DFT results

* A15 Cr$_{3}$Ge: PBEsol+DMFT largest long-lived d-shell local moment in the paramagnetic state 0.198 μ_B, max. instantaneous d moment 1.956 μ_B, quasiparticle mass enhancement factor m*/m$_{b}$ 1.281
* Ir$_{3}$Co$_{3}$Cr$_{2}$ in #69, +1.5% [100] uniaxial strain: PBEsol+DMFT largest long-lived d-shell local moment in the paramagnetic state 0.908 μ_B, max. instantaneous d moment 2.235 μ_B, quasiparticle mass enhancement factor m*/m$_{b}$ 1.705